{"formula": "clean Si(100)-p(2×2) with buckled dimers", "case": "surface Si atom (bonded to 3 Si, and to N of the adsorbate; 0.2 Å below the adsorbate-free surface's top heavy atom) beside intact adsorbed Sn(NMe2)4, surface coverage 0.85 nm⁻²", "xc": "r2SCAN+rVV10", "remark": "at best metastable, as a reacted form is lower", "shortest Si–Si bond [Å]": 2.39, "max. Si-Si bond distance [Å]": 2.48, "silicon–nitrogen bond distance to the adsorbate [Å]": 1.93}